At the HSE06 hybrid DFT level, a neutral Ag vacancy in BaPd2Ag4 [I4/mmm] (28-atom cell, from the pure elements) (remark: doubtful: it includes the strain energy of another functional's geometry) shows a formation energy E_f of 0.2 eV.